DFT results

Within r2SCAN+rVV10, the reaction Ge-H* + MoCl5 → Ge-MoCl4* + HCl on hydrogen-passivated Si<sub>0.5</sub>Ge<sub>0.5</sub>(100)-(2×1) surface with a single H on every dimer atom (A = 1.22 nm² per cell) (remark: one random arrangement of the alloy) is found to have a H–Cl separation at the saddle point for the bond that forms of 1.64 Å, a Mo–Ge separation at the saddle point for the bond that forms of 2.91 Å, a d<sub>TS</sub>(Ge–H) of the bond cleaved in the reaction of 1.84 Å, a d<sub>TS</sub>(Mo–Cl) of the bond cleaved in the reaction of 2.60 Å, a lower bound on the magnitude of the imaginary vibrational frequency at the transition state of 233 cm^-1 and a zero-point energy of the transition state less that of the separated reactants of -0.06 eV. Within r2SCAN+rVV10, the reaction MoOCl3* + H2 → MoHOCl2* + HCl on amorphous Ta<sub>2</sub>O<sub>5</sub> (4.7 OH per nm²) that has undergone O-H* + MoOCl<sub>4</sub> → O-MoOCl<sub>3</sub>* + HCl (A = 1.27 nm² per cell) (remark: one patch of a glass that a learned potential made; the precursor's own reaction is doubtful; the slab has a lower form) is found to have a H–Cl separation at the saddle point for the bond that forms of 1.68 Å, a Mo–H separation at the saddle point for the bond that forms of 1.93 Å, a transition-state distance of the cleaved H-H bond of 0.91 Å, a d<sub>TS</sub>(Mo–Cl) of the bond cleaved in the reaction of 3.05 Å, a lower bound on the magnitude of the imaginary vibrational frequency at the transition state of 394 cm^-1 and a zero-point energy of the transition state less that of the separated reactants of 0.11 eV.